First-principles data

intermetallic CrMn2Pd9 (P4/mmm) by r²SCAN => shortest Cr–Pd bond length 2.75 angstrom, closest Pd–Pd contact distance 2.75 angstrom, shortest Mn–Pd bond length 2.76 angstrom
intermetallic LaPtSn2 (Cmcm) by r²SCAN => shortest Pt–Sn bond length 2.67 angstrom, shortest La–Sn bond length 3.27 angstrom, shortest La–Pt bond length 3.45 angstrom